Cd2Zn4STe2Se3 (Cm, monoclinic) ((001) plane strained biaxially by -1%) was studied in r2SCAN, where its volume per atom equals 25.7 Å^3/atom.